Mo2O2BrCl7 in No. 1; rVV10; K0 17 GPa
VW2 intermetallic in No. 164; PBEsol; K0 283 GPa
YNi4Cu in F-43m; PBEsol; K0 161 GPa
ZrTiPd intermetallic in No. 129; optPBE-vdW; K0 129 GPa
platinum aluminum germanide (Pt4AlGe3) in No. 6; PBEsol; K0 171 GPa
cesium rubidium gold iodide (Cs2Rb2AuI3) in No. 65; PBEsol; K0 10 GPa
ordered In0.5Al0.5Zr3 in No. 123; PET-OMat-S (machine-learned potential); K0 93 GPa
CuIn2 intermetallic in No. 225; PBEsol; K0 71 GPa
GeSi3C3Sn in R3m; HSE06; K0 137 GPa
cesium copper vanadium sulfide (CsCu2VS4) in No. 40; PBEsol; K0 25 GPa
YSeF in No. 187; PBEsol; K0 101 GPa
HfRhPtIn intermetallic in No. 119; PBEsol; K0 193 GPa
Cd3ZnS3Te in No. 6; PBEsol; K0 58 GPa
W2IrNi intermetallic in No. 123; HSE06; K0 328 GPa
niobium lead carbide (Nb2PbC) in No. 194; PBEsol; K0 162 GPa
CaPtCuSi2 in I-4m2; PBEsol; K0 119 GPa
TlIn3H4Se4 in No. 1; MACE-MPA-0+D3(BJ) (machine-learned potential); K0 11 GPa
TaVMo2 intermetallic in No. 12; SevenNet-0 (machine-learned potential); K0 221 GPa
Al4PN2Sb in No. 6; SevenNet-0 (machine-learned potential); K0 90 GPa
In2GeS in I-42d; PET-OMAD-S+D3(BJ) (machine-learned potential); K0 53 GPa
MgTiIrIn intermetallic in No. 216; N12; K0 140 GPa
manganese ruthenium rhodium germanide (MnRuRhGe) in No. 216; MACE-MPA-0 (machine-learned potential); K0 233 GPa
InSc2Zr intermetallic in No. 123; PET-MAD-S 1.6 (machine-learned potential); K0 63 GPa
Hf2AgCu intermetallic in No. 99; HSE06; K0 122 GPa
scandium thallium indium selenide (Sc3Tl2InSe6) in No. 12; PBEsol; K0 49 GPa
ZrV4Mo in F-43m; GAM; K0 172 GPa
Mg2Cu2Al in Immm; PBEsol; K0 78 GPa
FeRuCuAl3 intermetallic in No. 139; PBEsol; K0 175 GPa
Nb2RuCu in Cmmm; SevenNet-0 (machine-learned potential); K0 159 GPa
GaAl3AsP2Sb in No. 38; MACE-MPA-0 (machine-learned potential); K0 76 GPa
strontium platinum phosphide (SrPtP2) in No. 10; PBEsol; K0 79 GPa
AgHg2GaSe2S2 in No. 8; PET-MAD-S 1.6 (machine-learned potential); K0 41 GPa